Simulation summary

| formula | space group | method | computed energy gap [eV] |
|---|---|---|---|
| FrMgVF6 (francium magnesium vanadium fluoride) | Imma | HSE06 | 3.76 |